{"compound": "amorphous In-Zn-O with In:Zn = 5:1", "system": "In atom (bonded to 5 O; to 6 O without the defect; 2.33 Å from the defect) at an O vacancy (charge 0; the missing O was bonded to 4 In; nearest metals In at 2.0 Å, In at 2.1 Å, In at 2.3 Å, In at 2.4 Å and In at 3.5 Å)", "method": "r²SCAN", "remark": "such values missed their lab check, which had only other elements; a learned potential made the glass; it may ionize in a larger cell", "¹¹⁵In NMR quadrupolar coupling parameter C_Q [MHz]": 208, "ηQ": 0.33}
{"compound": "gas-phase DEA channel ReO3(NH2) + e⁻ → ReO3⁻ + NH2", "method": "r2SCAN-D4//ωB97X-D3(BJ)", "remark": "not checked against measurements", "0 K thermochemical limit for the reaction [eV]": 0.80}
{"compound": "m-hafnium oxide", "system": "H_i–Sc_Hf complex, spin magnetic moments of 1 and 0 μB in charge states -1 and -2, respectively", "method": "HSE06", "remark": "one charge is never the lowest (negative U); the pair isn't bound at some charges; such values missed their lab check", "lattice relaxation energy in charge state -1, starting from the relaxed structure of charge state -2 [eV]": 1.82}
{"compound": "second intermediate in the aqueous cleavage of the Hf-O bond of Hf(OH)3-OAl(OH)2(H2O) (a cluster model of doped or mixed HfO2) by H3PO4", "system": "3 further explicit waters, etchant at 1 mol/L, a path on which the metal first binds the new group; at this point: with the bond whole and a new group other than water on the metal", "method": "B3LYP-D4/C-PCM", "hafnium–oxygen separation along the bond to the leaving group [Å]": 2.153}
{"compound": "amorphous Ga-Zn oxide (Ga:Zn = 1:2)", "system": "Zn atom (with a share of the trapped electrons; neighbours O at 1.96, 2.07 and 2.13 Å; nearest metal Zn at 2.36 Å; 4.11 Å from the defect) at interstitial H (charge -1; as a hydroxyl; nearest metals Zn at 2.4 Å, Ga at 2.4 Å, Zn at 2.4 Å, Zn at 2.7 Å and Zn at 2.7 Å)", "method": "r²SCAN", "remark": "such values missed their lab check; a learned potential made the glass; metals trap two of the electrons, and in HSE06 such forms are almost never as stable as charge +1", "electric quadrupole interaction constant C_Q(⁶⁷Zn) [MHz]": -24.7, "ηQ": 0.09}
{"compound": "gas-phase reaction cyclo[CH2CH2CH2CH2CH2CH2CHCH] → cyclo[CH2CH2CH2CH2CHCHCHCH] + H2", "method": "transition-state theory on PBE0-D3(BJ) with Lindemann falloff", "remark": "the same calculation in ωB97M-V missed its lab check on main-group rates", "log10 of the first-order rate constant in s⁻¹ at 300 °C under 100 Pa of N2": -10.7}
{"compound": "gas-phase EI fragmentation pathway RuF2(NH2) + e⁻ → [RuF2]⁺ + NH2 + 2e⁻", "method": "ωB97M-V//ωB97X-D3(BJ)", "remark": "not checked against measurements; a ground state's spin is unsure", "0 K thermochemical limit for the reaction [eV]": 12.43}
{"compound": "Mg+Si co-substituted AlN in the zinc blende structure (cation site fractions: Mg 25%, Si 25%)", "system": "fully relaxed, single Al24Mg12Si12N48 SQS", "method": "GGA-PBEsol", "remark": "not checked against measurements", "lattice parameter a [Å]": 4.397}
{"compound": "a-SiOₓ (x = 1.75, Si40O70 model)", "system": "reaction Si-O + HF → Si-F + H-O of one molecule with one Si-O bond, single 1.63 Å bond picked for low TS energy, attacked Si 4-fold coordinated by O, leaving O 2-fold coordinated by Si, bond angle at that O 119°", "method": "r2SCAN+rVV10", "remark": "the glass is a bond-switching model", "ZPE correction to the energy of the unreacted molecule next to the bond (relative to the free gas and bare glass) [eV]": 0.08}
{"compound": "Cd dissolved interstitially in low-k organosilicate glass (SiCOH) with two CH3 groups for every three Si", "system": "for q = 0, averaged over cells with only the lowest-energy site of each counted", "method": "PBEsol on r2SCAN geometries", "remark": "not checked against measurements; the glass is a bond-switching model", "heat of solution relative to bulk Cd [eV]": 1.17, "solution energy (atomic Cd reference) [eV]": -0.02}
{"compound": "Sr+Sn co-substituted GaN in the zinc blende structure (cation site fractions: Sr 25%, Sn 25%)", "system": "fully relaxed, single Ga24Sr12Sn12N48 SQS", "method": "r2SCAN+rVV10", "cell volume normalized per cation site [Å^3]": 28.76}
{"compound": "Ag self-diffusion along the Σ5 (210)[001] symmetric tilt grain boundary in fcc Ag", "method": "RPBE", "remark": "the same calculation in r2SCAN missed its lab check; may depend on the cell's width", "Ag vacancy migration energy along [1-20] [eV]": 0.30, "diffusion barrier of the Ag self-interstitial along [1-20] [eV]": 0.34}
{"compound": "gaseous IrCl2", "system": "name: iridium dichloride", "method": "ωB97X-D3(BJ)", "ω_harm (mode 1 of 4, numbered by increasing wavenumber) [cm-1]": 73, "ω_harm (mode 2 of 4, numbered by increasing wavenumber) [cm-1]": 74, "ω_harm (mode 3 of 4, numbered by increasing wavenumber) [cm-1]": 407, "ω_harm (mode 4 of 4, numbered by increasing wavenumber) [cm-1]": 429}
{"compound": "silicon (Si)", "system": "Pt_i, charge +1, spin 1/2, about C2h symmetry, nucleus: Si with 4 Si at 2.36 to 2.37 Å, 5.96 Å from the atom with the most spin, mean of 4 alike", "method": "PBEsol on HSE06 geometries", "remark": "probably depends on the cell's size; the isotropic part lacks core polarization", "A_iso(²⁹Si) [MHz]": -2.53, "anisotropic ²⁹Si hyperfine constant b (A∥ = a + 2b) [MHz]": -1.70}
{"compound": "gas-phase dissociative ionization e⁻ + GeMe3(dmae) → GeMe2(dmae) + CH3⁺ + 2 e⁻", "system": "dmae: 2-dimethylaminoethoxo", "method": "PBE0-D3(BJ)//ωB97X-D3(BJ)", "remark": "not checked against measurements", "0 K thermochemical limit for the reaction [eV]": 13.20}
{"compound": "the gas-phase dissociative electron attachment e⁻ + GeMe(OH)2 → Ge(OH)2 + CH3⁻", "method": "r2SCAN-D4//ωB97X-D3(BJ)", "remark": "not checked against measurements", "0 K thermochemical limit for the reaction [eV]": 1.11}
{"compound": "a C dangling bond (backed by three Si) near the interface of SiO2 on the polar faces of 4H-SiC (model 3)", "system": "0.8 Å into the 4H-SiC from interface 2, the C face, (000-1), of 4H-SiC against SiO2, total charge 0, reaction: C• + H2 → C-H + H", "method": "HISS", "remark": "one path at one site in one model; the same calculation in HSE06 missed its lab check", "initial-state energy relative to the isolated neutral dangling bond and gas-phase H2 [eV]": 0.21, "transition-state energy relative to the isolated neutral dangling bond and gas-phase H2 [eV]": 0.89, "formation energy of the final state from the neutral dangling bond and gas-phase H2 [eV]": 0.23, "total-energy change from separated reactants to separated products [eV]": 0.10}
{"compound": "SiCl2F* dissociation to SiClF* and Cl* on NiSi(010) with mixed Ni/Si termination (indexed with b < a < c)", "method": "rev-vdW-DF2", "remark": "not checked against measurements", "energy change of the surface reaction, each species adsorbed on its own [eV]": -0.65}
{"compound": "quartz (silica)", "space_group": "P3221", "system": "C_O, most stable configuration of each charge state", "method": "HSE06", "remark": "not checked against measurements", "slope of defect formation energy vs. (001) biaxial tensile strain, charge state -2, Fermi level at VBM [meV/%]": -10, "lowest slope of formation energy vs. tensile strain among defect orientations, uniaxial stress along [100], charge -2, Fermi level at the valence band maximum [meV/%]": -28, "upper limit over orientations of the formation energy vs. tensile strain slope, uniaxial stress along [100], charge -2, Fermi energy at the valence band edge [meV/%]": 14}
{"compound": "gas-phase reaction TiCl3(Me-amd) → TiCl3 + Me-amd", "system": "Me-amd: N,N'-dimethylacetamidinato", "method": "ωB97M-V//PBE0-D3(BJ)", "remark": "not checked against measurements; unsure, as CCSD(T) disagrees", "BDE at 298 K [kJ mol⁻¹]": 322.0, "ΔrG (298 K, 1 bar) [kJ mol⁻¹]": 270, "ΔrG (500 K, 1 bar) [kJ mol⁻¹]": 233, "ΔrG (700 K, 1 bar) [kJ mol⁻¹]": 196}
{"compound": "gas-phase dissociation GaMe(SH)⁺ → Ga(SH)⁺ + CH3", "method": "ωB97M-V//ωB97X-D3(BJ)", "remark": "not checked against measurements", "dissociation energy at 0 K [eV]": 3.42}
{"compound": "IGZO (InGaZnO4)", "space_group": "P2/m", "system": "F_i, ordered-cation model, N↑ − N↓ equivalent to 2 μB at q = +1 and 1 μB at q = 0, q = 0 not in its lowest-energy configuration but a metastable one", "method": "DD-r2SCAN", "remark": "the same atoms are lower as another defect; from an extrapolated curve; such barriers missed their lab check, and real ones can be far lower", "classical electron-capture energy barrier from the crossing of the configuration-coordinate curves, initial charge +1 [eV]": 0.61, "Marcus barrier for electron capture in charge state +1 [eV]": 0.51, "classical hole capture barrier at charge 0 from the configuration coordinate diagram [eV]": 0.01, "non-radiative hole-capture barrier by Marcus theory, starting from charge state 0 [eV]": 0.02}
{"compound": "atomic Si on the stepped Ir(211) surface", "system": "1.4 × 10¹⁴ Si atoms/cm², lowest-energy position", "method": "rev-vdW-DF2", "largest host-lattice atomic displacement u_max [Å]": 0.14, "strain energy in the host matrix [eV]": 0.20}
{"compound": "amorphous Ta2O5 with 4.7 OH/nm²", "system": "reaction C3H9OSi* + H* → C3H10OSi at a full inhibitor layer of (dimethylamino)trimethylsilane (bound by SiMe3(NMe2) + H* → SiC3H9* + C2H7N; 3.9 per nm²), 1.27 nm² supercell", "method": "rev-vdW-DF2//r2SCAN+rVV10", "remark": "r2SCAN+rVV10 missed its lab check on layers' densities and losses; one patch of a glass that a learned potential made; the slab has a lower form", "kinetic barrier [eV]": 1.09, "reaction energy to the adsorbed products [eV]": 0.50, "energy change of reaction, with the gaseous product released from the surface [eV]": 1.24, "reaction energy for desorption of the gaseous product [eV]": 0.74}
{"compound": "RuAl", "space_group": "Pm-3m", "system": "randomly placed Cl atoms on Ru sites, 2.8 per 100 lattice sites, or 6% of the Ru sites, atoms at rest, averaged over directions", "method": "PBEsol + Kubo-Greenwood", "remark": "not checked against measurements", "ρ_res [μΩ-cm]": 43.4, "residual electrical resistivity normalized by defect concentration [μΩ cm per % of sites]": 15}
{"compound": "scission of SiH3Cl* into SiH2Cl* and H* on Si-terminated MnP-type RhSi(011) (cell axes ordered b < a < c)", "method": "r2SCAN+rVV10//rev-vdW-DF2", "remark": "the same calculation in rev-vdW-DF2 missed its lab check", "Ea from the adsorbed reactant [eV]": 0.20, "saddle-point energy with respect to the gaseous reactant [eV]": -0.49}
{"compound": "molybdenum (Mo)", "space_group": "Im-3m", "system": "Zr solute substituting for Mo at the edge dislocation with Burgers vector 1/2⟨111⟩, slip vector 1/2⟨111⟩ on (110), line sense along ⟨112⟩, one defect per 7.7 Å of dislocation length", "method": "r2SCAN on PBEsol geometries", "remark": "this method missed its lab check in other metals", "Eb to the dislocation, positive if attractive [eV]": 1.03}
{"compound": "gas-phase reaction BCl(OiPr)2 → B(OiPr)2 + Cl", "method": "a collision-limit estimate on CCSD(T)//PBE0-D3(BJ)", "remark": "not checked against measurements", "log10 of an upper bound on the high-pressure rate constant in s⁻¹ at 200 °C": -38.9, "log10 of an upper bound on the high-pressure rate constant in s⁻¹ at 300 °C": -29.1, "log10 of an upper bound on the high-pressure rate constant in s⁻¹ at 400 °C": -22.2}
{"compound": "fluorite-type cobalt disilicide", "space_group": "Fm-3m", "system": "crystal structure from r2SCAN", "method": "LAK", "Fermi velocity averaged over the Fermi surface [×10⁵ m/s]": 8.12}
{"compound": "ordered Hf0.5Zr0.5O2", "space_group": "Pc", "system": "V_O–Al_Zr complex, ferroelectric orthorhombic phase with alternating (001) planes of Hf and Zr, q = +1, at the O site neighboring 2 Zr at 2.04–2.16 Å and 1 Hf at 2.13 Å", "method": "r²SCAN", "Bader atomic charge at a single O site (distance to defect centre: 3.7 Å) [e]": -1.33, "Bader atomic charge at a single Hf site (distance to defect centre: 3.9 Å) [e]": 2.65, "Bader atomic charge at a single O site (distance to defect centre: 4.9 Å) [e]": -1.33, "average net Bader charge of 2 oxygen atoms at a distance of 5.1 Å from the defect centre [e]": -1.33, "Bader atomic charge at a single Hf site (distance to defect centre: 5.6 Å) [e]": 2.66}
{"compound": "HF adsorbed on fluorinated bixbyite Y2O3(111) with 3.1 bridging F per nm²", "system": "molecular adsorption, coverage 0.52 nm⁻²", "method": "ωB97M-V//r2SCAN+rVV10", "remark": "not checked against measurements; at best metastable, as a reacted form is lower in r2SCAN+rVV10", "binding energy to the surface (negative if bound) [eV]": -1.03}
{"compound": "Mo at the [1-100](11-23) STGB in hcp Ru (tilt axis [1-100], boundary plane (11-23))", "system": "Γ = 1/0.83 atoms/nm²", "method": "r²SCAN", "remark": "this method missed its lab check", "solute binding energy at the most stable site relative to a substitutional site in bulk Ru, negative if bound [eV]": -0.34}